Computed values

Compound	Case	Functional	Remark	Core-level C 1s binding-energy shift (relative to C bonded to 3 H and Si in gaseous SiHMe(OEt)2) [eV]	Initial-state part of the C 1s shift (relative to C bonded to 3 H and Si in gaseous SiHMe(OEt)2) [eV]	Final-state (screening) part of the C 1s shift (relative to C bonded to 3 H and Si in gaseous SiHMe(OEt)2) [eV]
amorphous SiO2 surface with OH at an areal density of 4.1 nm⁻²	C atom (in CH5OSi; bonded to 3 H and Si) of the adsorbed product of the step O-SiHMe(OEt)* + H2O → O-SiHMe(OH)* + EtOH (earlier: SiHMe(OEt)2 binds at O-H and loses OEt as EtOH), adsorbate coverage of 0.69 per nm²	r2SCAN ΔSCF on r2SCAN+rVV10 geometries	not checked against measurements; one small patch, and a learned potential made the glass; the surface is metastable, as it has a lower form; the product may have lower forms	0.11	0.54	-0.43